Computed values

antiferrodistortive SrTiO₃, (Na_Sr + Hᵢ) complex, charge 0, atom: Sr with 1 H at 2.54 Å and 12 O at 2.62 to 2.94 Å, 2.5 Å from the defect; r²SCAN ΔSCF (remark: such values missed their lab check, which had only other elements); Sr 3d XPS chemical shift relative to the defect-free host 0.05 eV; initial-state contribution to the Sr 3d core-level shift relative to the perfect crystal 0.06 eV; final-state term of the Sr 3d CLS (referenced to the defect-free bulk) -0.01 eV